Calculated properties

| crystal | case | theory | scissile Hf–F bond distance [angstrom] | Mayer bond order for the hafnium–fluorine bond that undergoes cleavage in the reaction | scissile Ga–C bond distance [angstrom] | Mayer bond order for the gallium–carbon bond that undergoes cleavage in the reaction | Hf–C distance (bond formed in the reaction) [angstrom] | hafnium-carbon bond order from Mayer analysis for the bond that the reaction forms |
|---|---|---|---|---|---|---|---|---|
| gas-phase ligand-exchange intermediate (reactants HfF4 + Ga(CH3)3, products Hf(CH3)F3 + Ga(CH3)2F) | singlet state, old and new bonds both present | ωB97X-D3(BJ) | 2.06 | 0.60 | 2.03 | 0.84 | 2.69 | 0.25 |